| Compound | Case | Method | Remark | Reaction energy (each species adsorbed separately) [eV] |
|---|---|---|---|---|
| SiH4* → SiH3* + H* on Ir(111) precovered with 1.9 hfac nm⁻² | 1.61 nm² cell, hfac: hexafluoroacetylacetonate | r²SCAN+rVV10//rev-vdW-DF2 | not checked against measurements; it may split as it lands; a bond is so stretched that an adsorbate may be little more than its pieces; an adsorbed state may be short-lived | -2.23 |